Calculated properties

With r2SCAN, we obtain for Hf₂AuZn₁₆ (space group R3m) a mean interband ε″ (800–2500 nm) of 41.

Calculations on YNi₂P₂ (space group P4/nmm) with r2SCAN yield a mean interband ε″ (800–2500 nm) of 32.

Calculations on HfNb₂Mn (space group Immm) with r2SCAN yield a mean interband ε″ (800–2500 nm) of 43.

With r2SCAN, we obtain for Pt12ZnIn3 (space group P4/mmm) a mean interband ε″ (800–2500 nm) of 28.

With r2SCAN, we obtain for ZrNiRhZn (space group I4̄m2) a mean interband ε″ (800–2500 nm) of 29.

With r2SCAN, we obtain for V2WRu5 (space group Pbam) a mean interband ε″ (800–2500 nm) of 48.

With r2SCAN, we obtain for Zr₃Ni₄ (space group R3̄) a mean interband ε″ (800–2500 nm) of 45.

With r2SCAN, we obtain for WRh3Ir2 (space group Pmmn) a mean interband ε″ (800–2500 nm) of 85.